First-principles data

Formula	Symmetry	System	Method	Remark	Result	lab value
W7B2	Cmmm	(010) surface	r²SCAN	-	r2SCAN-calculated nitrogen adsorption energy ΔE_N -1.51 eV; r2SCAN-calculated oxygen adsorption energy ΔE_O -0.68 eV; r²SCAN adsorption energy difference ΔE_N* − ΔE_O* -0.83 eV	-
ThB2C	R-3m	(0001) surface	r2SCAN+rVV10	-	surface energy 2.27 J/m2	-
tetragonal InLa2Rh2(001) surface	P4/mbm, no. 127	-	RPBE	-	ΔE_N (RPBE) -1.23 eV	-
CaCu5-type Cu5La	-	hydrogen interstitial (H(i))	r²SCAN	-	single-atom hydrogen binding energy in the host 0.20 eV; lattice volume expansion due to a single hydrogen interstitial 2.4 Å^3; Δμ_tot of the cell upon incorporation of a single H atom 0.00 μ_B	-
Ti3Ge	P-62m	-	r²SCAN	-	highest magnetic moment on any atom 0.85 μ_B; spontaneous magnetization 0.00 T; spin polarization ratio at the Fermi energy (absolute value) 0.0 %; E(lowest non-FM order) − E(FM) -38 meV per magnetic atom	-
PbInF7	P-1	-	G₀W₀@r2SCAN	-	computed E_g (G0W0) 5.03 eV	-
HfO2: monoclinic HfO2 with 4 O added, structure 58ce1d	-	-	our DFT code (PBEsol)	-	energy relative to the starting structure 0.10 eV	-
orthorhombic CaCsI3	Pnma, no. 62	-	r²SCAN	-	ΔH_f -1.85 eV/atom	-
Pb2ZrTiO6	I4mm	-	rev-vdW-DF2	-	cell volume per atom 13.6 Å^3/atom	-
tetragonal BeF4Sr	I41/amd, no. 141	-	r2SCAN, with faces that a learned potential relaxed and DFT didn't	-	nanoparticle formation energy ΔE_f at a size of 5 nm, using slab models relaxed only with a machine-learned interatomic potential -3.833 eV/atom	-
orthorhombic AsAuRa	Cmcm, no. 63	-	r2SCAN+rVV10	-	ΔH_f -0.91 eV/atom	-
H3CO–Si–Si–Cl dimers at +1% strain	-	-	Quantum ESPRESSO (PBE, equivalent core)	-	left-atom Si 2p BE shift 0.78 eV; ΔE_B(Si 2p) of the right atom 0.66 eV	-
tetragonal Ag2BaPt2	I4/mmm, no. 139	-	PBE	-	ΔH_f -0.32 eV/atom	-
triclinic CaMgO6Si2	P1, no. 1	-	r²SCAN	-	ΔH_f -3.16 eV/atom	CaMgO6Si2 (diopside, C2/c): formation enthalpy = -3210.8 kJ/mol (298.15 K)
hexagonal B2Rh3Y(11-21) surface	P6/mmm, no. 191	-	PET-MAD	-	machine learning force field (MLFF) energy of nondissociative N2 adsorption at MLFF-relaxed geometries -1.05 eV; MLIP energy of adjacent coadsorbed N2 fragments (MLIP-relaxed structures) -2.41 eV	-
tetragonal BaS3TeZr2	I4/mmm, no. 139	-	r2SCAN+rVV10	-	ΔH_f -1.95 eV/atom	-
rhombohedral F6SbTl	R-3, no. 148	gap: G0W0	the Bethe-Salpeter equation (on r2SCAN's bands, from G0W0's gap)	-	computed first bright exciton energy (based on the G0W0 gap) 6.59 eV	-
ZnTe, doped with 10^20.6 cm⁻³ Li, grown at 1000 °C with anion share 1	-	-	our DFT code (r2SCAN)	in holes, at the solubility limit	doping limit in cm⁻³ (log10) 20.51	-
orthorhombic Al4Co2Ni3	Cmmm, no. 65	-	r²SCAN	-	net spin moment 0.38 Bohr magnetons per atom	-
orthorhombic GdIO	Pmmn, no. 59	-	r2SCAN+rVV10	-	ΔH_f -2.86 eV/atom	-
K2BaO2	P-3m1	-	HSE06	-	computed E_g^dir 4.17 eV	-
Rb2PtH6	P63mc	Ba on Rb's site	the study of a defect in HSE06 (on r2SCAN's structures)	-	E_C − E_D (HSE06) 0.63 eV; ionisation energy of the defect's deepest level with respect to the nearer band edge (HSE06) 0.63 eV	-
GaSe, doped with 10^18 cm⁻³ Zn, grown at 900 °C with anion share 0.75	-	-	HSE06 defect energies in mass action	-	log10 of the hole concentration in cm⁻³ 16.17; log10 of the solid solubility limit in atoms/cm³ 18.14; chemical-potential supersaturation -0.0553 eV	-
BaNiP	Pnma	-	r²SCAN	-	net spin moment 0.00 Bohr magnetons per atom	-